Simulation summary

Q: What does HSE06 hybrid DFT give for a slab model of the (110) surface of TiPd2Sn (~9 Å thick, outermost Pd replaced by Ni)?
A: The D(E) averaged from about 0.2 eV below to about 0.2 eV above EF is 0.511 states/eV per atom.

Task: estimate the r2SCAN+SOC result for a PdSn(110) slab (space group Pnma) (d_slab = 6.6 Å).
Answer: D(E) averaged from about 0.2 eV below to about 0.2 eV above EF 0.495 states/eV per atom

Task: estimate the EV93 result for a (001) film of MgZr (about 10 Å thick ({100} on the underlying cubic axes), with Zn for the outermost Mg).
Answer: D(E) averaged from about 0.2 eV below to about 0.2 eV above EF 1.137 states/eV per atom

Q: What does HSE06 hybrid DFT give for Ga3AlP2Sb2 (space group P3m1)?
A: The D(E) averaged from about 0.2 eV below to about 0.2 eV above EF is 0.015 states/eV per atom.

Q: What does DFT-LDA give for a slab model of the (001) surface of Sc5Si2Te2 (film thickness ~11 Å, plane indexed on the ordered lattice, La replacing the outermost Sc atoms)?
A: The D(E) averaged from about 0.2 eV below to about 0.2 eV above EF is 0.936 states/eV per atom.

Q: What does r2SCAN meta-GGA give for the (11-20) surface of TiZnGa (space group P-6m2) (4.2 Å film)?
A: The D(E) averaged from about 0.2 eV below to about 0.2 eV above EF is 1.179 states/eV per atom.

Task: estimate the DFT-LDA result for a ScCo6Ge6(10-11) slab (space group P6/mmm) (d_slab = 3.8 Å).
Answer: D(E) averaged from about 0.2 eV below to about 0.2 eV above EF 0.824 states/eV per atom

Task: estimate the r2SCAN+rVV10+SOC result for a 2D slab of PtVMoSe6 (space group Cm) (2L).
Answer: D(E) averaged from about 0.2 eV below to about 0.2 eV above EF 0.409 states/eV per atom

Task: estimate the HSE06 hybrid DFT result for a FeIr2Pt(100) slab (space group I-4m2) (d_slab = 7.6 Å).
Answer: D(E) averaged from about 0.2 eV below to about 0.2 eV above EF 0.480 states/eV per atom, spin polarisation near the Fermi level 2.36 % and max. atomic spin moment ms 3.631 μ_B

Task: estimate the TASK result for a PtPd3(11-20) slab (space group P-6m2) (d_slab = 8.2 Å) (remark: doubtful).
Answer: D(E) averaged from about 0.2 eV below to about 0.2 eV above EF 1.971 states/eV per atom

Task: estimate the DFT (PBEsol) result for a Co3Cu2Al2(11-20) slab (space group R3m) (d_slab = 3.9 Å).
Answer: D(E) averaged from about 0.2 eV below to about 0.2 eV above EF 0.797 states/eV per atom, spin polarisation near the Fermi level -53.75 % and max. atomic spin moment ms 1.908 μ_B

Task: estimate the HSE06 hybrid DFT result for a Sc3Pt2Al(100) slab (space group Immm) (d_slab = 7.1 Å).
Answer: D(E) averaged from about 0.2 eV below to about 0.2 eV above EF 0.482 states/eV per atom

Task: estimate the DFT (PBEsol) result for the (100) surface of ScPd4Au (space group Cmmm) (4.0 Å film).
Answer: D(E) averaged from about 0.2 eV below to about 0.2 eV above EF 0.456 states/eV per atom

Q: What does DFT-LDA give for a Ti5ZnGa2(100) slab (space group I4/mmm) (d_slab = 9.9 Å)?
A: The D(E) averaged from about 0.2 eV below to about 0.2 eV above EF is 1.209 states/eV per atom.

Task: estimate the r2SCAN meta-GGA result for the (110) surface of TiVWMn (space group F-43m) (6.4 Å film).
Answer: D(E) averaged from about 0.2 eV below to about 0.2 eV above EF 1.323 states/eV per atom

Q: What does HSE12s give for the (001) surface of ScTiIr (space group Pnma) (7.7 Å film)?
A: The D(E) averaged from about 0.2 eV below to about 0.2 eV above EF is 0.694 states/eV per atom.

Task: estimate the DFT (PBEsol) result for a Mg3Sc4Cu(110) slab (space group P4/mmm) (d_slab = 11.5 Å).
Answer: D(E) averaged from about 0.2 eV below to about 0.2 eV above EF 1.336 states/eV per atom

Q: What does r2SCAN meta-GGA give for a MgZr2Ir3(101) slab (space group P4/mmm) (d_slab = 12.4 Å)?
A: The D(E) averaged from about 0.2 eV below to about 0.2 eV above EF is 0.467 states/eV per atom.

Task: estimate the WC result for the (100) surface of LaYBC2 (space group I4mm) (11.2 Å film).
Answer: D(E) averaged from about 0.2 eV below to about 0.2 eV above EF 0.488 states/eV per atom

Q: What does DFT (PBEsol) give for a Mg2InBi(100) slab (space group Pmmn) (d_slab = 13.3 Å) (remark: doubtful: the cells may differ in a second way, such as a distortion that only some of them made, so their differences needn't come from the stated change)?
A: The D(E) averaged from about 0.2 eV below to about 0.2 eV above EF is 0.495 states/eV per atom.

Task: estimate the HSE06 hybrid DFT result for the (010) surface of Ca2AgCu2 (space group C2/c) (5.6 Å film) (remark: doubtful).
Answer: D(E) averaged from about 0.2 eV below to about 0.2 eV above EF 0.390 states/eV per atom

Task: estimate the r2SCAN+SOC result for the (100) surface of Pt4Ag5 (space group I4/mmm) (8.5 Å film).
Answer: D(E) averaged from about 0.2 eV below to about 0.2 eV above EF 0.665 states/eV per atom

Q: What does DFT (PBEsol) give for Pd3Cu (space group P63/mmc)?
A: The D(E) averaged from about 0.2 eV below to about 0.2 eV above EF is 1.139 states/eV per atom.

Task: estimate the r2SCAN meta-GGA result for a CoPdSi4(11-20) slab (space group R-3m) (d_slab = 7.7 Å).
Answer: D(E) averaged from about 0.2 eV below to about 0.2 eV above EF 0.375 states/eV per atom